| compound | symmetry | theory | result |
|---|---|---|---|
| Ru6La2CaP6 | Immm, #71 | r2SCAN | mean atoms-in-molecules (AIM) charge on Ca 1.45 e; mean atoms-in-molecules (AIM) charge on La 1.60 e; mean atoms-in-molecules (AIM) charge on Ru -0.21 e; mean atoms-in-molecules (AIM) charge on P -0.56 e |
| In2Hf6N | Fm-3m, #225 | r2SCAN | L* value 75; color coordinate a* 1; b* (CIELAB color) 1; chroma in the CIE L*a*b* colour space 2 |
| Ir3MgCa3 | Cmcm, #63 | r2SCAN | mean atoms-in-molecules (AIM) charge on Ca 1.35 e; mean atoms-in-molecules (AIM) charge on Mg 1.44 e; mean atoms-in-molecules (AIM) charge on Ir -1.83 e |
| ReLa7Br12 | R-3, #148 | r²SCAN+rVV10 | net spin magnetic moment including spin–orbit interaction 2.23 μB per formula unit |